Calculations on NbMoAs2 (space group P-6m2) with SevenNet-l3i5 (machine-learned potential) yield a cell volume per atom of 17.3 Å^3/atom. Calculations on a neutral Al antisite on the P site in wurtzite AlP (space group No. 186) (in the phosphorus-rich limit, using a cell of 36 atoms) with DFT-LDA (remark: doubtful) yield an E_f of 5.56 eV. Calculations on a neutral native I interstitial in LiPbOI (space group No. 12) (24-atom host supercell, chemical potentials taken from the elemental phases) with LAK (remark: doubtful: it includes the strain energy of another functional's geometry) yield an E_f of 1.16 eV. Calculations on the (11-20) surface of Cs6O2ICl (space group P-6m2) (8.1 Å film) with SCAN (remark: doubtful: it includes the strain energy of another functional's geometry) yield a γ_surf of 0.09 J/m2. Calculations on the (11-20) surface of CdHgTe2 (space group P3m1) (4.6 Å film) with r²SCAN yield a γ_surf of 0.16 J/m2. Calculations on the (0001) surface of Bi2O3 (space group No. 167) (4.6 Å thick film) with MACE-MPA-0 (machine-learned potential) yield a γ_surf of 0.48 J/m2. Calculations on the (001) surface of α-cristobalite-like CO2 (12.7 Å thick film) with WC yield an EA of 3.55 eV. With r²SCAN, we obtain for diamond-cubic Ge (space group No. 227) a bulk elastic modulus of 71 GPa. Experiment gives it a bulk modulus of 75 GPa (diamond, 300 K). Calculations on the (001) surface of SrCuO2 (space group Cmcm) (6.0 Å film) with GGA-PBE yield a work function φ of 3.43 eV. With GGA-PBEsol, we obtain for the (11-20) surface of Ga2NP (space group No. 156) (3.5 Å thick film) an EA of 3.26 eV. Calculations on a Sn dopant on a Ga site (next to 1 Ga and 3 Se) in ordered In0.25Ga0.75Te0.25Se0.75 (space group No. 156) (on 1 of 12 sublattice sites) with PBE+D3(BJ) yield a calculated energy gap between occupied and unoccupied states of 0.000 eV. Calculations on Br substituting for S (3-fold site) in a sheet of Bi2S3 (1 in 18) with DFT-LDA (remark: doubtful: it includes the strain energy of another functional's geometry) yield a substitution energy E_sub of -0.38 eV. With DFT-LDA, we obtain for ZrTi3NbN5 (space group I4mm) an electronic density of states near the Fermi level (within about 0.4 eV) of 0.414 states/eV per atom. Calculations on AuCuSb (space group No. 25) with r2SCAN+SOC (remark: doubtful: it includes the strain energy of another functional's geometry) yield a formation energy of 0.07 eV atom⁻¹. With GGA-PBEsol, we obtain for MoRuNi (space group C2/m) a cell volume per atom of 13.1 Å^3/atom. Calculations on a (100) film of CaBGeP (about 8 Å thick (on the ordered crystal's own axes)) with GGA-PBEsol yield a work function φ of 3.73 eV.